When WIr<sub>2</sub>Cu [I4/mmm, No. 139] is calculated with BEEF-vdW, the lowest zone-center optical phonon frequency (negative if imaginary) is 121.7 cm-1.
We ran DFT (PBEsol) on molybdenum monoarsenide [P6<sub>3</sub>/mmc, No. 194] and found that its lowest zone-center optical phonon frequency (negative if imaginary) is 102.9 cm-1.